DFT (r2SCAN) predicts that a TaNi4Al5(110) slab (P4/mmm, #123) (6.0 Å thick layer) has a surface energy of 1.93 J/m2.
hybrid DFT (HSE06) gives the (10-10) surface of Sc3NiGa3Ge2 (P-62m) (5.7 Å film) (remark: doubtful) a work function φ of 3.85 eV.
hybrid DFT (HSE06) gives As incorporated on the Ti sublattice (As_Ti) in L12 TiRh3 (1 of 8 replaced) a substitutional energy of 1.76 eV.
WC predicts that a LaNi2BiAs(100) slab (P4/nmm, #129) (8.8 Å thick layer) (remark: doubtful: it includes the strain energy of another functional's geometry) has a surface energy of 0.92 J/m2.
SOGGA11 gives a neutral Sb-site vacancy (V_Sb) (site 3 of 3) in ordered In0.8Al0.2P0.4Sb0.6 (P1, #1) (30-atom host supercell, chemical potentials taken from the elemental phases) (remark: doubtful: it includes the strain energy of another functional's geometry) an E_form of 1.16 eV.
DFT-PBEsol gives Nb incorporated on the Hf sublattice (Nb_Hf) (6-fold site) in Hf3Si2 (P4/mbm, #127) (8.33% Nb substitution) a density of states within about 0.4 eV of the Fermi energy of 0.612 states/eV per atom.
r2SCAN+D3(BJ) predicts that a two-dimensional structure of YBiO2I2 (P4mm, #99) (1-layer) (remark: doubtful) has an electron affinity χ of 4.18 eV.
hybrid DFT (HSE06) predicts that Ti incorporated on the Sn sublattice (Ti_Sn) in Sc3SnO (C2/m, #12) (1 of 6 replaced) has a density of states within about 0.4 eV of the Fermi energy of 0.583 states/eV per atom.
DFT (r2SCAN) predicts that neutral Ge on the C site (Ge_C) in ordered Hf2CSi0.5Ge0.5 (P-6m2, #187) (32-atom host supercell, chemical potentials taken from the elemental phases) has an E_form of 3.82 eV.
SCAN+rVV10 predicts that a CsNaMgO2(110) slab (C2/c, #15) (10.0 Å thick layer) (remark: doubtful: it includes the strain energy of another functional's geometry) has a surface energy of 0.59 J/m2.
DFT (r2SCAN) gives Hf2Fe3Al (P63/mmc, #194) a density of states within about 0.4 eV of the Fermi energy of 0.603 states/eV per atom, a spin polarisation near the Fermi level of -11.76 % and a largest local spin magnetic moment μ_spin of 2.102 μ_B.
HISS gives TiMo8 (I4/mmm, #139) a density of states within about 0.4 eV of the Fermi energy of 0.363 states/eV per atom.
DFT (r2SCAN) predicts that Sb incorporated on the S sublattice (Sb_S) in Cs2Pt3S4 (Fmmm, #69) (1 of 16 replaced) has a net spin magnetic moment per cell of 1 μ_B and a largest local spin magnetic moment μ_spin of 0.169 μ_B.
TASK predicts that Ni2Ge3O8 (C2/m, #12) has a largest local spin magnetic moment μ_spin of 1.716 μ_B.
PET-OMat-S (machine-learned potential) gives neutral C at an interstitial site (C_i) in BaSr2Mg (C2/m, #12) (32-atom host supercell, chemical potentials taken from the elemental phases) an E_form of 1.32 eV.
HISS predicts that the (10-10) surface of La2Fe3 (P-3m1) (7.0 Å film) has a theoretical energy band gap of 0.00 eV.